Calculated properties

Crystal; Space group; System; Method; Result
HgSe2; No. 152; -; r2SCAN; formation energy -0.1 eV per atom
MoRu3Os4; No. 187; -; r2SCAN; "58.4 nm reflectivity calculated with time-dependent DFT 39.3 %; 30.4 nm reflectivity calculated with time-dependent DFT 1.37 %; absorption length at 58.4 nm (TDDFT) 3.7 nm; absorption length at 30.4 nm (TDDFT) 14.5 nm"
CuAgAsP3; No. 4; temperature: 600, bands: hse06, carriers: holes, doping: 19; AMSET without the carriers' screening of phonons (r2SCAN's bands fitted to HSE06's, with spin-orbit coupling); "p-type carrier mobility at 600 K computed with AMSET 197 cm²/Vs; hole mobility μh at 600 K along the second-highest-mobility axis (AMSET) 222 cm²/Vs; ratio of POP to total scattering rate for holes in the pristine crystal at T = 600 K 57 %; polar optical phonon scattering rate of holes in the pure crystal at 600 K 9.2 per ps; hole mobility at p = 10¹⁹ cm⁻³ and 600 K (AMSET) 111 cm²/Vs; σ (p = 10¹⁹ cm⁻³, 600 K, AMSET) 177 S/cm"
Ag2CdSiTe4; No. 121; temperature: 600, bands: hse06, carriers: electrons, doping: 19; strained cells' levels (r2SCAN, without spin-orbit coupling); deformation potential Ξ of the conduction band 5.3 eV
Zr4Ni4GaGe2As; R3m; -; r2SCAN; atomic volume 17 Å3/atom
Mg2Ti6Zn; No. 139; -; r2SCAN+rVV10; atomic volume 18 Å3/atom
CdSbP; No. 76; -; HSE06; atomic volume 29 Å3/atom
copper(I) vanadate(010) surface; No. 31; -; r2SCAN; ionization potential (IP) 4.7 eV
NaPd2Se3; No. 164; -; r2SCAN+rVV10; formation energy -0.6 eV per atom
zinc orthotellurate; No. 206; -; HSE06; computed E_gap 2.8 eV
K4Cu3O2(BO3); No. 11; -; r2SCAN+U; formation energy -1.5 eV per atom
Ni3Zr4S8; No. 156; -; r2SCAN; formation energy -1.5 eV per atom
LiMn2Te3; R3m; -; r2SCAN; "mass per unit volume 5.21 g/cm³; ΔE vs. competing phases 66 meV/atom; atomisation energy per atom 3.11 eV per atom; N(EF) 0.28 per eV per atom"
HfMoTc2; Fm-3m; -; r2SCAN; magnetic moment 0.0 μB per atom
Nb2Ru6B(110) surface; No. 225; -; r2SCAN; surface formation energy 2.9 J/m^2
ZnGa5Ge2N8; P-42m; spin-orbit: if heavy; phonons alone in r2SCAN, at 300 K; "electron-phonon resistivity ρe-ph at T = 300 K 44.78 μΩ cm; r2SCAN electron mean free path at 300 K, including any spin-orbit correction 8.4 nm"